Simulation summary

compound	symmetry	case	method	remark	result	expt.
Sr₃Sc₂Cu₂O₅S₂	#139	Va_Sr⁰ (12-fold site), 28-atom supercell	RPBE	-	calculated width of the largest electronic gap close to E_F 2.628 eV; calculated energy separation between the highest filled and lowest empty states 0.000 eV	undoped Sr3Sc2Cu2O5S2 (I4/mmm): optical gap = 3.1 eV (polycrystal, direct, bulk sample)
AlCu intermetallic	#123	(1 1 0)-oriented surface, 6.0 Å thick film	RPBE+D3	doubtful: it includes the strain energy of another functional's geometry	E_surf 1.6 J/m2	-